InGaZnO₄ glass, one Ne atom, at one cell's bottleneck, in a ring of 2 Ga, 2 In, 1 Zn and 5 O atoms, centred 1.46 Å from the nearest atom of the undisturbed glass, closest contact Ne to O 2.22 Å / r²SCAN on r²SCAN+rVV10 geometries (remark: not checked against measurements; a learned potential made the glass; bonds of the glass change; the top is approximate, as no saddle converged) / barrier to permeation (highest point of the easiest path through the glass, relative to the free gas) 2.57 eV / barrier to diffusion (highest point of the easiest path through the glass, relative to the lowest site) 2.13 eV
borosilicate glass (BSG) with 4 B atoms per 15 Si atoms (Si₃₀B₈O₇₂ cell), one N2 molecule, at one cell's bottleneck, in a ring of 9 Si, 1 B and 10 O atoms, centred 1.98 Å from the nearest atom of the undisturbed glass, closest contact N to B 2.50 Å / r²SCAN on r²SCAN+rVV10 geometries (remark: not checked against measurements; the glass is a bond-switching model) / barrier to permeation (highest point of the easiest path through the glass, relative to the free gas) 0.94 eV / barrier to diffusion (highest point of the easiest path through the glass, relative to the lowest site) 1.04 eV
La₂Si₂O₇ glass, one H2 molecule, at one cell's bottleneck, in a ring of 2 La, 3 Si and 5 O atoms, centred 0.85 Å from the nearest atom of the undisturbed glass, closest contact H to O 2.03 Å / r²SCAN+rVV10 (remark: not checked against measurements; a learned potential made the glass; bonds of the glass change) / barrier to permeation (highest point of the easiest path through the glass, relative to the free gas) 1.03 eV / barrier to diffusion (highest point of the easiest path through the glass, relative to the lowest site) 1.15 eV / zero-point correction to the barrier to permeation 0.17 eV
amorphous GeO2, one NH3 molecule / PBE0-D3(BJ) on r²SCAN+rVV10 geometries (remark: not checked against measurements; a learned potential made the glass; in some cells a lower path may be missing, or one of the path's saddles is unconfirmed, so the barrier may be too low) / barrier to permeation (highest point of the easiest path through the glass, relative to the free gas, median over 5 cells) 0.26 eV / barrier to diffusion (highest point of the easiest path through the glass, relative to the lowest site, median over 5 cells) 1.38 eV
Zr₂Al₂O₇ glass, one Ar atom, at one cell's bottleneck, in a ring of 4 Al, 1 Zr and 5 O atoms, centred 1.76 Å from the nearest atom of the undisturbed glass, closest contact Ar to O 2.34 Å / PBE0-D3(BJ) on r²SCAN+rVV10 geometries (remark: not checked against measurements; a learned potential made the glass; bonds of the glass change; a lower path may be missing) / barrier to permeation (highest point of the easiest path through the glass, relative to the free gas) 5.40 eV / barrier to diffusion (highest point of the easiest path through the glass, relative to the lowest site) 4.14 eV
ZrSiO₄ glass, one Ar atom, at one cell's bottleneck, in a ring of 3 Zr, 4 Si and 7 O atoms, centred 1.46 Å from the nearest atom of the undisturbed glass, closest contact Ar to O 2.47 Å / r²SCAN on r²SCAN+rVV10 geometries (remark: not checked against measurements; a learned potential made the glass; bonds of the glass change) / barrier to permeation (highest point of the easiest path through the glass, relative to the free gas) 3.23 eV / barrier to diffusion (highest point of the easiest path through the glass, relative to the lowest site) 3.10 eV
amorphous SiOₓ with x = 1.5 (modelled as Si44O66), one triplet O2 molecule, at one cell's bottleneck, in a ring of 6 Si and 6 O atoms, centred 1.99 Å from the nearest atom of the undisturbed glass, closest contact O to O 2.37 Å / r²SCAN+rVV10 (remark: not checked against measurements; the glass is a bond-switching model; the search can miss sites where the gas takes an electron or reacts) / barrier to permeation (highest point of the easiest path through the glass, relative to the free gas) 1.08 eV / barrier to diffusion (highest point of the easiest path through the glass, relative to the lowest site) 1.40 eV / zero-point correction to the barrier to permeation 0.06 eV
TiSi₂O₆ glass, one HCl molecule, at one cell's bottleneck, in a ring of 1 Ti, 7 Si and 8 O atoms, centred 1.76 Å from the nearest atom of the undisturbed glass, closest contact H to O 1.69 Å / r²SCAN+rVV10 (remark: not checked against measurements; a learned potential made the glass; bonds of the glass change; for the intact gas, which may also react with the glass; counted from a lower form of the glass) / barrier to permeation (highest point of the easiest path through the glass, relative to the free gas) 2.26 eV / barrier to diffusion (highest point of the easiest path through the glass, relative to the lowest site) 2.55 eV / zero-point correction to the barrier to permeation 0.09 eV
borophosphosilicate glass (Si₂₈B₆P₄O₇₅, B:P:Si = 3:2:14), one HF molecule, at one cell's bottleneck, in a ring of 7 Si, 1 B, 3 P and 11 O atoms, centred 2.33 Å from the nearest atom of the undisturbed glass, closest contact H to O 1.65 Å / r²SCAN on r²SCAN+rVV10 geometries (remark: not checked against measurements; the glass is a bond-switching model; for the intact gas, which may also react with the glass) / barrier to permeation (highest point of the easiest path through the glass, relative to the free gas) -0.06 eV / barrier to diffusion (highest point of the easiest path through the glass, relative to the lowest site) 0.70 eV
amorphous GeSe2, one H2 molecule, at one cell's bottleneck, in a ring of 11 Ge and 11 Se atoms, centred 2.54 Å from the nearest atom of the undisturbed glass, closest contact H to Se 2.60 Å / r²SCAN on r²SCAN+rVV10 geometries (remark: not checked against measurements; a learned potential made the glass) / barrier to permeation (highest point of the easiest path through the glass, relative to the free gas) 0.30 eV / barrier to diffusion (highest point of the easiest path through the glass, relative to the lowest site) 0.32 eV
Na₂Si₂O₅ glass, one triplet O2 molecule, at one cell's bottleneck, in a ring of 4 Na, 2 Si and 6 O atoms, centred 1.42 Å from the nearest atom of the undisturbed glass, closest contact O to O 2.56 Å / r²SCAN on r²SCAN+rVV10 geometries (remark: not checked against measurements; a learned potential made the glass; bonds of the glass change; the search can miss sites where the gas takes an electron or reacts) / barrier to permeation (highest point of the easiest path through the glass, relative to the free gas) 1.01 eV / barrier to diffusion (highest point of the easiest path through the glass, relative to the lowest site) 1.12 eV
amorphous SiO2 with one OH group to six Si (modelled as Si36O75H6), one NO molecule, at one cell's bottleneck, in a ring of 10 Si and 10 O atoms, centred 2.34 Å from the nearest atom of the undisturbed glass, closest contact N to O 2.51 Å / r²SCAN+rVV10 (remark: not checked against measurements; the glass is a bond-switching model; the search can miss sites where the gas takes an electron or reacts) / barrier to permeation (highest point of the easiest path through the glass, relative to the free gas) 0.18 eV / barrier to diffusion (highest point of the easiest path through the glass, relative to the lowest site) 0.54 eV / zero-point correction to the barrier to permeation 0.04 eV